{"compound": "Mg₂InCr₃S₈", "space_group": "R3̄m, #166", "system": "Cu replacing Mg, 1 in 4", "method": "PBEsol+DMFT", "remark": "not the ground state", "maximum long-time d-shell magnetic moment in the paramagnetic phase [μ_B]": 3.130, "largest unscreened (instantaneous) d-shell local moment [μ_B]": 3.337}
{"compound": "InGa₂Al₃As₆", "space_group": "R3, #146", "system": "Se replacing As (site 2 of 4), 1 in 24", "method": "DFT-PBEsol", "remark": "doubtful", "energy of substitution [eV]": 0.17}
{"compound": "Sc3Zr", "space_group": "P4/mmm", "system": "(110) surface, 9.0 Å film", "method": "DFT (LDA)", "work function φ [eV]": 2.57}
{"compound": "(1 1 0) Ca₂Ni₃O₈ surface", "space_group": "C2/m, #12", "system": "15.0 Å film", "method": "DFT-r2SCAN", "CBM depth below vacuum [eV]": 4.89}
{"compound": "CoNi₃Cu₁₀", "space_group": "C2, #5", "method": "DFT-r2SCAN", "average DOS within approximately ±0.4 eV of the Fermi level [states/eV per atom]": 0.587, "spin polarization P close to the Fermi level [%]": -13.03, "highest spin moment of any atom [μ_B]": 1.900, "Co₂Cu₅–Ni₂Cu₅ mixing energy (Immm endmembers as reference) [meV atom⁻¹]": -3.108}
{"compound": "In3Ga3P2As4", "space_group": "P3m1", "system": "Hg substituting for In (next to 4 P), 1 in 9", "method": "N12", "energy of substitution [eV]": 1.33}
{"compound": "Rh₄Ni₃Ag", "space_group": "P4̄m2, #115", "method": "DFT-PBEsol", "average DOS within approximately ±0.4 eV of the Fermi level [states/eV per atom]": 1.598}
{"compound": "CsRu2As2", "space_group": "I4/mmm", "system": "(101) surface, 11.6 Å film", "method": "DFT-PBEsol", "surface formation energy [J/m²]": 1.17}
{"compound": "Si₄CGe₃", "space_group": "P4̄m2, #115", "method": "DFT-PBEsol", "average DOS within approximately ±0.4 eV of the Fermi level [states/eV per atom]": 0.119}
{"compound": "Cu₂HgSiSe₄", "space_group": "Pmn2₁, #31", "system": "Tl replacing Hg, 1 in 4", "method": "DFT-r2SCAN", "energy of substitution [eV]": 0.27}
{"compound": "(112̄0) NiAgCu₄Al₂ surface", "space_group": "R3m, #160", "system": "6.2 Å film", "method": "SG4", "average DOS within approximately ±0.2 eV of the Fermi level [states/eV per atom]": 0.421}
{"compound": "Sr₂Pd₄CuSn₃", "space_group": "P4̄m2, #115", "system": "In replacing Pd (site 1 of 3), 1 in 16", "method": "DFT-HSE06", "average DOS within approximately ±0.4 eV of the Fermi level [states/eV per atom]": 0.416}
{"compound": "MgSnSb2", "space_group": "I-42d", "method": "DFT-HSE06", "computed min. direct gap [eV]": 0.980}
{"compound": "Ga4AlAsSb4", "space_group": "Cm", "method": "TM", "orientationally averaged effective hole mass (harmonic average) [m0]": 0.081}
{"compound": "(1 0 0) Ag₃SiTe₄ surface", "space_group": "I4̄2m, #121", "system": "15.4 Å film", "method": "DFT-PBEsol", "work function φ [eV]": 4.49}
{"compound": "In₃GaAl₄SbAs₇", "space_group": "Pm, #6", "method": "DFT-PBEsol", "V/N [Å3/atom]": 25.6}
{"compound": "(1 1 0) Mn₅Fe₂Ni₃ surface", "space_group": "P4/mmm, #123", "system": "4.0 Å film", "method": "DFT-HSE06", "remark": "doubtful", "spin polarization P close to the Fermi level [%]": -30.31}
{"compound": "YLuLa₆O₂", "space_group": "Pmma, #51", "method": "r2SCAN+D3(BJ)", "V/N [Å3/atom]": 27.2}
{"compound": "MgZn3S2Se2", "space_group": "R3m", "system": "neutral S vacancy (next to 1 Mg and 3 Zn), 32-atom cell", "method": "DFT-HSE06", "computed largest energy gap near the Fermi level [eV]": 2.782, "computed energy gap between occupied and unoccupied states [eV]": 2.782}
{"compound": "Al₅As₃Sb₂", "space_group": "Cm, #8", "system": "Si replacing As (site 1 of 2), 1 in 15", "method": "MACE-MPA-0+D3(BJ) (machine-learned potential)", "energy of substitution [eV]": 1.51}
{"compound": "GaAlPAs", "space_group": "P3m1, #156", "system": "Si replacing P, 1 in 9", "method": "DFT-PBEsol", "remark": "doubtful", "energy of substitution [eV]": 2.07}
{"compound": "Ta₂W₂S₇Te", "space_group": "P1, #1", "system": "neutral Ta monovacancy (4-fold site), 24-atom cell, from the pure elements", "method": "HSE06+D3(BJ)", "remark": "doubtful: it includes the strain energy of another functional's geometry", "E_f [eV]": 5.07}
{"compound": "(112̄0) Mg₂Pd₄In₃ surface", "space_group": "P3̄m1, #164", "system": "9.1 Å film", "method": "DFT-r2SCAN", "surface formation energy [J/m²]": 0.92}
{"compound": "(0 1 0) Sc₂GaAlN₄ surface", "space_group": "C2/m, #12", "system": "6.1 Å film", "method": "DFT-PBEsol", "surface formation energy [J/m²]": 2.36}